compound & symmetry & case & functional & result \\
\hline
CsInBr3 & Imm2 & - & r2SCAN meta-GGA & maximum first-shell Cs–neighbour separation r$_{max}$ 3.895 Å \\
CsK$_4$H$_5$ & C2/m & -0.5% isotropic strain within the (001) plane & r2SCAN meta-GGA & maximum first-shell Cs–neighbour separation r$_{max}$ 3.068 Å; ε$_⊥$ (normal to the (001) plane) 0.262 % \\
Cs$_2$TlCl$_3$ & Immm & -1.5% isotropic strain within the (001) plane & HSE06 hybrid DFT & maximum first-shell Cs–neighbour separation r$_{max}$ 3.550 Å; ε$_⊥$ (normal to the (001) plane) 1.360 % \\
Cs2H2FCl3 & Fmm2 & -1.2% uniaxial strain along [100] & r2SCAN meta-GGA & maximum first-shell Cs–neighbour separation r$_{max}$ 3.536 Å; average transverse strain 0.323 % \\